r²SCAN gives intermetallic Y2Pt4GaAl (space group P-3m1, No. 164) an incompressibility of 139 GPa.